Simulation summary

- polar orthorhombic (Pca21) HfO2 with Gd on 6.25% of the cation sites and compensating vacancies on 1.56% of the O sites, (111) growth plane, -2% biaxial strain, disorder represented by a single quasi-random Hf30Gd2O63 supercell: r2SCAN+rVV10 effective coordination of Gd atoms 6.4, average first-shell bond length of Gd 2.274 angstrom, effective coordination of Hf atoms 6.7, average first-shell bond length of Hf 2.115 angstrom, effective coordination of O atoms 3.4, average first-shell bond length of O 2.120 angstrom
- Gd-doped tetragonal (P42/nmc) ZrO2 with Gd on 12.5% of cation sites and compensating vacancies on 3.12% of O sites, film constrained in plane to the (111) net of the polar phase, biaxially strained by +2%, own lowest-energy orientation, alloy modeled by one Zr28Gd4O62 SQS: r2SCAN+rVV10 (remark: the tetragonal cell is distorted, and is tetragonal only on average) effective coordination of Gd atoms 7.6, average first-shell bond length of Gd 2.376 angstrom, effective coordination of Zr atoms 6.5, average first-shell bond length of Zr 2.153 angstrom, effective coordination of O atoms 3.4, average first-shell bond length of O 2.173 angstrom